According to r2SCAN+rVV10, polar orthorhombic HfO₂ (space group Pca2_1) with 6.25% of the cations replaced by Gd and 3.12% of the anions replaced by F (stress-free, one quasi-random Hf30Gd2O62F2 cell, uniform polarization reversal with the polar and spacer layers swapping roles) has a mean travel of the anions relative to the cations of 0.557 Å and an effective charge of an anion over its travel of -1.90 e. According to HSE06-D3(BJ)//r2SCAN+rVV10, the ligand transfer F* + Si(CH3)3(NMe2) → NMe2* + SiF(CH3)3, which hands NMe2 to a top Si atom (originally bonded to 3 O and 1 F) on amorphous SiO₂ with 4.1 F/nm² (1.45 nm² cell) (remark: r2SCAN+rVV10 missed its lab check on barriers; a higher saddle may lie on the way; one patch of a glass that a learned potential made; the surface is metastable, as it has a lower form) has an activation barrier (from the adsorbed state) of 1.24 eV, a transition-state energy (relative to the separated reactants) of 0.62 eV, a reverse barrier (from the adsorbed products) of 1.18 eV and an overall barrier (largest rise from any state to a later one, desorption included) of 1.24 eV. At the HSE06 on r2SCAN geometries level, an O atom (bonded to 2 In and 1 Ga; 3.47 Å from the defect) at interstitial H (charge -1; as H on metal; nearest metals In at 1.8 Å, Zn at 2.7 Å, In at 2.9 Å, In at 3.3 Å and Ga at 3.3 Å) in a-InGaZnO (In:Ga:Zn = 10:1:1) (remark: such values missed their lab check; a learned potential made the glass; the structure isn't a minimum in HSE06; usually not the lowest form at this charge) shows a quadrupole coupling C_Q of ¹⁷O of -5.14 MHz. According to DFT-PBEsol, a 2-atom indium cluster on the bare (001) face of β-Mo₂N (lowest flat-lying form) has a shortest In-In distance within the cluster of 3.13 Å, a shortest distance to a surface N atom of 2.31 Å, a net Bader charge on the cluster of 0.09 e, a net Hirshfeld spin moment on the cluster of 0.0 μB and an adhesion energy against the free cluster frozen in this shape (positive if bound) of 4.79 eV. According to ωB97X-D3(BJ), gaseous PCl2(hmds) (name: (bis(trimethylsilyl)amino)dichlorophosphine) has a P-Cl distance (center to ligand) of 2.082 Å, a P-N distance of 1.655 Å, a Cl-P-Cl angle of 98 degrees, a smallest Cl-P-N angle of 103 degrees and a largest Cl-P-N angle of 104 degrees. At the DD-PBE0 on HSE06 geometries level, Ga-site vanadium in monoclinic gallia (charge 0, spin 1, on the Ga site with 6 O at a mean 2.00 Å, about Cs symmetry, nucleus: V with 6 O at 1.95 to 2.09 Å, part of the defect and with the most spin) (remark: transition-metal guests' couplings missed their lab check; the orbital term is left out, and may be large) shows an isotropic ⁵¹V hyperfine coupling a of -128 MHz and an axial ⁵¹V hyperfine coupling b (A∥ = a + 2b) of 33.0 MHz. At the DD-RSH-CAM level, Hf-site Bi in hafnium zirconate (P2₁, No. 4) (an ordered alloy) shows a distance from the Bi atom to its nearest neighbour, O (charge +1) of 2.03 Å, a displacement of the Bi atom from the lattice site (charge +1) of 0.05 Å, a distance from the Bi atom to its nearest neighbour, O (charge -1) of 2.18 Å and a displacement of the Bi atom from the lattice site (charge -1) of 0.10 Å. According to HSE06 ΔSCF on r2SCAN geometries, Be on Ga's site next to F on N's site in wurtzite GaN (P63mc) (charge -1, atom: N with 1 Be at 1.75 Å and 3 Ga at 1.91 to 1.95 Å, 1.8 Å from the defect) (remark: such values missed their lab check) has a core-level N 1s binding-energy shift (relative to the perfect crystal) of -0.82 eV. At the DFT-PBEsol level, Sb_6/Ge(100)-p(2×2), clean, asymmetric dimers (lowest form found, unreacted with the surface) (remark: the same calculation in r2SCAN+rVV10 missed its lab check) shows a binding energy per atom against free atoms (positive if bound) of 3.43 eV, an energy to split into adsorbed clusters of 4 and 2 atoms of -0.03 eV and an energy to split into adsorbed clusters of 3 and 3 atoms of 1.14 eV. At the PBEsol ΔSCF on r2SCAN+rVV10 geometries level, a C atom (bonded to 3 H and N; one of 4 alike) of intact adsorbed Zr(NEtMe)4 on bare (-111) surface of monoclinic ZrO₂ (coverage 0.75 per nm²) (remark: not checked against measurements) shows a core-level C 1s binding-energy shift (relative to C bonded to 3 H and N in gaseous Zr(NEtMe)4, a mean over 4 such atoms) of -0.65 eV. At the harmonic transition-state theory on r2SCAN+rVV10//rev-vdW-DF2 level, the reaction Rh(MeCp)* + H* → Rh* + MeCpH* on Rh(100) (MeCpH: 1-methylcyclopentadiene) (remark: the same calculation in rev-vdW-DF2 missed its lab check on barriers; the saddle is only one stage's, and another may be higher; the barrier may be far too high, as the path may not begin at the reactant's lowest pose; DFT didn't follow the whole path) shows a log10 of the backward rate constant in s⁻¹ (300 °C, per site at unit coverages) of 6.5. At the DFT-HSE06 level, (Zn, Mo) co-doped monoclinic ZrO₂ (P21/c) with 6.25% Zn and 6.25% Mo on the cation sites (stress-free, one quasi-random Zr28Zn2Mo2O64 cell) (remark: not checked against measurements) shows a mean optical permittivity of 4.65. According to DD-PBE0 on HSE06 geometries, N on O's site next to Si on Ge's site in rutile GeO2 (P42/mnm) (charge 0, spin 1/2, about C2v symmetry, nucleus: Ge with 5 O at 1.88 to 1.92 Å and 1 N at 1.93 Å, 1.93 Å from the atom with the most spin, mean of 2 alike) has a quadrupole coupling eQVzz/h of ⁷³Ge of 30.5 MHz and a net spin on the atom (in its Voronoi cell) of -0.006 electrons. According to CCSD(T)//PBE0-D3(BJ), the gas-phase reaction Ba(OAc)2 → Ba(OAc) + OAc (remark: not checked against measurements; the program warned about an electronic state) has a bond dissociation enthalpy at 298 K of 521.1 kJ/mol. At the r2SCAN+rVV10 level, the etch step (*Si)2(*SiCl)SnCl → the surface without it + SnCl2(g) (SnCl2 leaving, with its neighbour's Cl; Sn in place of the reacting Si atom) on Si(100)-(2×1), with one Cl on each dimer atom (1.18 nm² cell) (remark: not checked against measurements; for the first to leave a perfect terrace) shows a reaction energy (to the adsorbed products, before desorption) of 3.90 eV. At the rev-vdW-DF2 level, the surface step H₂* → 2 H* over mixed Al/Rh-terminated RhAl(110) carrying 8.9 CH₃ per nm² (1.01 nm² cell) (remark: this method missed its lab check on clean surfaces' barriers; getting through the layer probably has a higher barrier; it binds differently on the clean surface) shows an energy of the transition state less that on the clean surface, both relative to the gas of 0.71 eV. According to r2SCAN+rVV10//rev-vdW-DF2, the reaction SiH2I2* → SiH2I* + I* on Si-terminated CoSi2(111) precovered with 2.7 Me-amd per nm² (1.49 nm² cell, Me-amd: N,N'-dimethylacetamidinate) (remark: the same calculation in rev-vdW-DF2 missed its lab check on clean surfaces' barriers; the layer has a lower arrangement that the search missed; the barrier may be too low, as DFT didn't follow the whole path) has an activation barrier from the adsorbed reactant of 0.17 eV and an energy of the transition state relative to the gas-phase reactant of -0.54 eV. According to vdW-DF2, dimethylaminosilane on a clean niobium (110) surface (coverage 0.81 per nm², reacted: split into SiC2H6N (on Nb) and 3 × H (on Nb), 2 Si-H and 1 C-H bonds opened) (remark: the same calculation in r2SCAN+rVV10 missed its lab check; other products may be lower) has a reactive adsorption energy from the gas (negative if exothermic) of -2.71 eV. According to r2SCAN+rVV10, a C atom (in C7H19N2Sn; bonded to H, 2 C and Sn) of the adsorbed product of the step O-H* + Sn(iPr)(NMe2)3 → O-Sn(iPr)(NMe2)2* + HNMe2 on hydroxylated wurtzite ZnO(0001) (5.6 bridging OH/nm²) (coverage 0.92 per nm²) (remark: the slab has an unscreened polarization field; the product may have lower forms) has a bond length C-H of 1.10 Å, a shortest bond length C-C of 1.52 Å, a longest bond length C-C of 1.53 Å, a bond length C-Sn of 2.19 Å and a height above the adsorbate-free surface's top heavy atom of 3.6 Å. According to optB88-vdW//rev-vdW-DF2, AlCl₃* → AlCl₂* + Cl* on Al₃Ti(110), Al-terminated, 3.6 CH₃CH(CH₃)O nm⁻² precoverage (1.4 nm² cell) (remark: the same calculation in rev-vdW-DF2 missed its lab check on clean surfaces' barriers; the layer rearranges into a higher form than its reference, and a lower one may exist; an adsorbed state may be short-lived; no saddle was found on the path) has an energy of the proposed path's top above the adsorbed reactant of 0.17 eV. According to ωB97M-V/C-PCM//B3LYP-D4, the aqueous cleavage of the Si-O bond of SiF3-OSi(OH)3 (a cluster model of SiO2) by water (no further explicit waters, etchant at 1 mol/L, associative path) (remark: this method missed its lab check) has a Gibbs energy of the reactant complex relative to the separated reactants (25 °C) of 3.6 kJ/mol, a Gibbs energy of the first transition state relative to the separated reactants (Si-O forms, 25 °C) of 20.7 kJ/mol, a Gibbs energy of the first intermediate relative to the separated reactants (adduct, 25 °C) of 18.8 kJ/mol, a Gibbs energy of the second transition state relative to the separated reactants (H transfer, 25 °C) of 116.7 kJ/mol, a Gibbs energy of the second intermediate relative to the separated reactants (adduct, 25 °C) of 38.8 kJ/mol and a Gibbs energy of the third transition state relative to the separated reactants (Si-O breaks, 25 °C) of 39.6 kJ/mol. At the transition-state theory with Eckart tunneling on PW6B95-D3(BJ)//ωB97X-D3(BJ) level, gas-phase abstraction from W(CH₃)₆ by CH₃ to form W(CH₂)(CH₃)₅ and CH₄ (remark: not checked against measurements) shows a log10 of the rate constant in cm³ molecule⁻¹ s⁻¹ (100 °C, high-pressure limit) of -15.5, a log10 of the rate constant in cm³ molecule⁻¹ s⁻¹ (200 °C, high-pressure limit) of -15.0, a log10 of the rate constant in cm³ molecule⁻¹ s⁻¹ (300 °C, high-pressure limit) of -14.6 and a log10 of the rate constant in cm³ molecule⁻¹ s⁻¹ (400 °C, high-pressure limit) of -14.3. At the r2SCAN+rVV10 level, the etch step (*C)3CF + F(g) → (*C)2CF2 + *C• (F• breaking the C-C back bond) on diamond(111), with one F on each top C atom (0.88 nm² cell) (remark: its electronic state is in doubt) shows a length of the new C-F bond in the product of 1.35 Å. According to HSE06 on r2SCAN geometries, an O atom (bonded to 2 In and 2 Ga; 3.80 Å from the defect) at interstitial H (charge +1; as a hydroxyl; nearest metals In at 2.5 Å, In at 2.7 Å, In at 2.9 Å, In at 3.2 Å and In at 3.3 Å) in amorphous oxide of In and Ga in the atomic ratio 3:1 (remark: such values missed their lab check; a learned potential made the glass) has a quadrupole coupling C_Q of ¹⁷O of 3.41 MHz. At the LAK on r2SCAN geometries level, an O atom (bonded to 4 Zn at 1.95 to 2.06 Å) in amorphous oxide of In and Zn in the atomic ratio 1:2 (defect-free, quenched sample 5) (remark: such values missed their lab check; a learned potential made the glass) shows a quadrupole coupling C_Q of ¹⁷O of -2.00 MHz. At the HSE06 on r2SCAN geometries level, a Ga atom (bonded to 4 O; 3.93 Å from the defect) at an O vacancy holding one H (charge -1; as H on metal; the missing O was bonded to 3 In and 1 Zn; nearest metals In at 1.9 Å, Zn at 2.2 Å, In at 2.3 Å, In at 2.5 Å and Ga at 3.2 Å) in a-InGaZnO (In:Ga:Zn = 4:1:1) (remark: such values missed their lab check; a learned potential made the glass; it may ionize in a larger cell; metals trap two of the electrons, and in HSE06 such forms are almost never as stable as charge +1) shows a quadrupole coupling C_Q of ⁷¹Ga of 22.8 MHz. According to DFT-r2SCAN, a vacant O site near the interface of SiO₂ on both polar faces of Al₀.₂₅Ga₀.₇₅N (1.1 Å into the amorphous SiO2 from interface 2, the N face, (000-1), of Al0.25Ga0.75N against SiO2, total charge +1, reaction: Si-H-Si → Si-Si + H on a nearby anion) (remark: one path at one site in one model; only H's modes are counted; not checked against measurements) has a zero-point correction to the forward barrier (with hydrogen) of -0.082 eV, a zero-point correction to the forward barrier (with deuterium) of -0.058 eV, a zero-point correction to the reverse barrier (with hydrogen) of -0.155 eV, a zero-point correction to the reverse barrier (with deuterium) of -0.109 eV, a zero-point correction to the reaction energy (with hydrogen) of 0.073 eV and a zero-point correction to the reaction energy (with deuterium) of 0.051 eV. At the DFT (LDA) level, (Mg, Mo)-codoped AlN in the rocksalt structure (37.5% and 12.5% of cation sites, respectively) (stress-free, one quasi-random Al24Mg18Mo6N48 cell) (remark: the same calculation in r2SCAN+rVV10 missed its lab check; an electronic state is unsure; a structure has almost no gap, so the k-mesh may be too coarse) shows an energy relative to the wurtzite phase of -89.2 meV per formula unit. At the B3LYP-D4/C-PCM level, the first transition state in the aqueous oxidation of the Si-H bond of SiH(GeH3)2-H (a cluster model of SiGe) by H2O2 with F⁻ (3 further explicit waters, etchant at 1 mol/L, its parts already together, multistep oxidation; at this point: Si-O forms and 2 H transfers) shows a Si-H distance (bond to the leaving group) of 1.485 Å, a magnitude of the imaginary frequency of 121 cm-1, a Si-O distance (forming bond) of 2.260 Å and an angle between the forming bond and the bond to the leaving group of 80 degrees. At the harmonic transition-state theory on optB88-vdW//rev-vdW-DF2 level, the reaction IrH(PF₃)₄* → IrH(PF₃)₃* + PF₃* on Si-terminated IrSi(011) (axes b < a < c) (remark: the same calculation in rev-vdW-DF2 missed its lab check on barriers) shows a log10 of the forward rate constant in s⁻¹ (200 °C) of 9.5, a log10 of the forward rate constant in s⁻¹ (300 °C) of 10.1, a log10 of the forward rate constant in s⁻¹ (400 °C) of 10.5, a log10 of the backward rate constant in s⁻¹ (300 °C, per site at unit coverages) of -5.4 and a log10 of the reaction probability per collision from the gas (300 °C) of -0.1. According to RPBE on rescaled r2SCAN geometries, migration of the P interstitial in trinickel aluminide (Pm-3m, No. 221) (on the way P takes a site of Ni and pushes that atom out) (remark: not checked against measurements; run without spin, though r2SCAN would give the crystal moments) has a migration barrier for diffusion in three dimensions (without zero-point energy) of 1.62 eV and a migration barrier for diffusion in three dimensions (with zero-point energy from r2SCAN) of 1.57 eV. According to B3LYP-D4/C-PCM, the transition state in the aqueous cleavage of the Si-Si bond of SiH(OSiH3)2-SiH3 (a cluster model of silicon's native oxide) by acid hydrolysis with H3O⁺ (3 further explicit waters, etchant at 1 mol/L, direct path with no adduct; at this point: Si-O forms, Si-Si breaks and 2 H transfers) has a Si-Si distance (bond to the leaving group) of 2.950 Å, a magnitude of the imaginary frequency of 233 cm-1, a Si-O distance (forming bond) of 1.801 Å and an angle between the forming bond and the bond to the leaving group of 169 degrees.